DFT results

## transition state of nitrogen in-diffusion at the (110) surface of molybdenum, N coverage 1.8 atoms/nm², between the most stable surface site and the most stable subsurface site up to 2.15 Å deep
rev-vdW-DF2 results
h_N above the clean-surface top atomic plane: -0.28 Å
nearest-neighbor N–Mo distance: 1.95 Å
AIM atomic charge q_N: -1.33 e

## Si-terminated TaSi2(10-12) surface with one Si atom at 1.9 Å depth replaced by N, optimized geometry has N off its nominal site
rev-vdW-DF2 results
h_N above the clean-surface top atomic plane: -0.67 Å
N displacement from the ideal lattice site: 1.28 Å
nearest-neighbor N–Si distance: 1.90 Å
nearest-neighbor N–Ta distance: 2.14 Å
AIM atomic charge q_N: -1.80 e
Δr_max (host atoms): 0.14 Å

## single N_Rh defect on a site 4.5 Å under the stepped (211) surface of Rh, optimized geometry has N off its nominal site
rev-vdW-DF2 results
h_N above the clean-surface top atomic plane: -2.87 Å
N displacement from the ideal lattice site: 2.04 Å
nearest-neighbor N–Rh distance: 1.95 Å
AIM atomic charge q_N: -0.77 e
Δr_max (host atoms): 0.18 Å